Task: estimate the r²SCAN+rVV10 result for the reaction O-Al(iBu)2* + H2O → O-Al(iBu)(OH)* + isobutane (co-reactant's ligand exchange; following O-H* + Al(iBu)3 → O-Al(iBu)2* + isobutane; the grafted Al is bonded to one O and one OH of the surface) on low-cristobalite SiO$_{2}$(101) carrying 4.9 single (Q³) SiOH groups per 100 Å² (simulation cell of area 1.63 nm²) (remark: this method missed its lab check on barriers).
Answer: E$_{a}$ (from the adsorbed state) 0.60 eV, ΔE$_{TS}$ (vs. separated reactants) -0.37 eV and reverse activation barrier E$_{a}$,r with respect to the adsorbed products 1.11 eV